Calculated properties

Task: estimate the GGA-PBEsol result for intergranular diffusion of Ga along the Σ5 (210)[001] symmetrical tilt boundary in fcc Rh (remark: the same calculation in r2SCAN missed its lab check).
Answer: E_seg relative to the most stable bulk Rh site (negative = bound) -0.52 eV